Compound; Symmetry; Case; Method; Remark; Result
amorphous In-Ga oxide (In:Ga = 1:1); -; "In atom (neighbours O at 2.14, 2.15, 2.16, 2.18, 2.18 and 2.23 Å; nearest metal Ga at 3.04 Å; 4.71 Å from the defect) at an O vacancy (charge +1; the missing O was bonded to 2 In and 1 Ga; nearest metals Ga at 1.7 Å, In at 1.9 Å, In at 2.7 Å, Ga at 3.1 Å and Ga at 3.3 Å)"; r2SCAN; "a learned potential made the glass; this form is never the stable one in HSE06"; "local s spin magnetization inside the PAW sphere 0.002 electrons; atomic p spin population (PAW sphere) 0.002 electrons; local d spin magnetization in the PAW sphere 0.001 electrons"
one Ti atom on a free-standing trigonal-prismatic (1H) WSe₂ monolayer missing two adjacent Se atoms from its upper face; -; -; rev-vdW-DF2 on r²SCAN+rVV10 geometries; the same calculation in r2SCAN+rVV10 missed its lab check; "depth of the deepest binding site below the free-atom energy (positive if bound) 5.50 eV; energy relative to an adatom on the pristine sheet at its deepest site -3.75 eV"
polar orthorhombic (Pca21) HfO2 with Ti on 12.5% of the cation sites; -; (111) film at -2% biaxial strain, one quasi-random Hf28Ti4O64 cell; HSE06 on r²SCAN+rVV10 geometries; not checked against measurements; calculated energy band gap (counting any defect levels) 4.69 eV
Hf2Ni; I4/mcm; r2SCAN structure; r²SCAN+SOC + Boltzmann transport with a constant mean free path; not checked against measurements; "transverse orbital magnetoresistance Δρ/ρ at Bλ = 100 T nm (averaged over three axes) 4.0 %; transverse orbital magnetoresistance Δρ/ρ at Bλ = 1000 T nm (averaged over three axes) 130 %; orbital Δρ∥/ρ0 averaged over three axes at Bℓ = 100 T·nm 1.8 %; orbital Δρ∥/ρ0 averaged over three axes at Bℓ = 1000 T·nm 37 %"